crystal; symmetry; case; theory; remark; result
aluminium vanadate; P-1, #2; N-for-O substitution, 2i, frac. coords. 0.16 0.37 0.67, growth conditions minimizing the defect's E_form; r²SCAN with HSE06 band edges; further charges may be stable; "formation energy with Fermi level at valence band top (charge +3) 2.23 eV; formation energy with Fermi level at valence band top (charge +2) 1.88 eV; formation energy with Fermi level at valence band top (charge +1) 3.04 eV; formation energy with Fermi level at valence band top (charge 0) 4.04 eV; formation energy with Fermi level at valence band top (charge -1) 6.35 eV"
Co3InSnS2; R-3m; P on S's site, in the growth that favours it most; r²SCAN with HSE06 band edges; -; "formation energy with Fermi level at valence band top (charge 0) 1.31 eV; formation energy with Fermi level at valence band top (charge -1) 1.31 eV"
CdGaSbS; R3m, #160; C-for-Sb substitution, optimal growth conditions for forming the defect; r²SCAN+rVV10 with HSE06 band edges; -; "formation energy with Fermi level at valence band top (charge 0) 2.47 eV; formation energy with Fermi level at valence band top (charge -1) 2.50 eV"
Pr2(HPO3)3·H2O; P21/c, #14; S-for-O substitution, 4e (0.19, 0.67, 0.64), μi from equilibrium with the host's decomposition phases; r²SCAN with HSE06 band edges; further charges may be stable; "formation energy with Fermi level at valence band top (charge +2) -1.92 eV; formation energy with Fermi level at valence band top (charge +1) -0.60 eV; formation energy with Fermi level at valence band top (charge 0) 0.62 eV"